Calculated properties

triclinic Ba₄Au₇ScF₃₂ (P1) by DD-r²SCANH with spin-orbit coupling => computed band gap Eg 7.1 eV
rhombohedral K₄CaF₆ (R-3c) by HSE06 hybrid DFT => computed band gap Eg 8.4 eV
ZrMoO4 (P2/c) by r2SCAN meta-GGA => E_form -2.8 eV/atom
Bi3Al5O12 (Ia-3d) by PBE0 => computed minimum direct band gap 5.34 eV, density ρ 6.89 g/cm^3, energy relative to competing phases 70 meV atom⁻¹
GaGeTe (R-3m) by an optimally tuned hybrid with spin-orbit coupling => computed band gap Eg 0.8 eV
tetragonal CsPb₂Cl₅, (1 1 2)-oriented surface by r²SCAN+rVV10 => γ_surf 0.3 J/m^2
orthorhombic ordered TiGe₁.₅Si₀.₅ (C222₁), Fᵢ by r2SCAN meta-GGA => binding energy (BE) of one additional F atom 0.96 eV, excess volume of the cell with one added F atom over the pristine cell 15.6 Å3, Δμ_tot of the cell upon incorporation of a single F atom 0.00 μB
monoclinic BaPbO₂ (C2/c) by vdW-DF-cx => density ρ 8.03 g/cm^3
trigonal LiGdCu₂Sb₂ (P-3m1) by r2SCAN meta-GGA (remark: the magnetic order is undecided) => maximum magnetic moment on an individual atom 7.06 μB, spontaneous magnetization 0.69 T, unsigned degree of spin polarisation at EF 60 %, energy change from FM to the most stable non-FM ordering 3 meV per magnetic atom
hexagonal TbIrPb (P-62m) by r2SCAN meta-GGA => average volume per atom 22 Å³ per atom
rhombohedral PdCu₃ (R-3m), neutral Vac_Pd, at the Pd-rich extreme by r2SCAN meta-GGA => formation enthalpy 1.2 eV
hexagonal Hf₂Zr₂Al₃ (P6/mmm) by r2SCAN meta-GGA => average volume per atom 19 Å³ per atom
tetragonal La₃₂PN₃₁ (P4mm) by r²SCANh => average volume per atom 19 Å³ per atom
monoclinic ordered Sr₀.₂₅Ca₀.₇₅O (C2/m), (3 1 -1)-oriented surface by r2SCAN meta-GGA => adsorption energy of NH₃ at a cation site -0.53 eV
tetragonal TaNb₄W₄ (I4/mmm) by r2SCAN meta-GGA => E_form 0.0 eV/atom
monoclinic YInTe₃ (C2/m), (2 0 -1)-oriented surface, slab: large by the study of adsorption in HSE06+D4 (starting from r²SCAN+rVV10's structures) => CO adsorption energy (HSE06+D4) -0.30 eV
rhombohedral ScIn₂Te₄ (R-3m) by r²SCAN+rVV10 => density ρ 5.49 g/cm^3, energy relative to competing phases 79 meV atom⁻¹, cohesive energy per atom 3.50 eV/atom, total density of states (TDOS) at EF 0.49 per eV per atom
trigonal TaV₂C₂ (P-3m1), spin polarization neglected by r2SCAN meta-GGA => E_form -0.6 eV/atom
KGe3P3 (Pmc21) by the study of doping limits (r²SCAN, against HSE06's band edges) => E_CBM − E_pin for n-type doping 0.41 eV, p-type doping limit above the VBM 0.89 eV, lower of the n-type and p-type doping limits 0.41 eV
triclinic Y₁₇CoZr₆O₃₆ (P1) by HSE06 hybrid DFT => computed band gap Eg 1.3 eV
orthorhombic BeGeN₂ (Pna2₁) by derived from a search for surface states (r²SCAN) (remark: may differ on a face or cut of like energy) => fraction of the bulk semilocal band gap retained at the surface 74 %
tetragonal SrHfN₂ (P4/nmm) by r2SCAN meta-GGA => electronic contribution to the dielectric constant from r2SCAN 5.98
orthorhombic CaAl₄S₇ (Pmn2₁), (0 1 0)-oriented surface by r2SCAN meta-GGA => γ_surf 0.5 J/m^2
tetradymite-type Hf₂PTe₂ by r²SCAN+D4 => E_form -1.2 eV/atom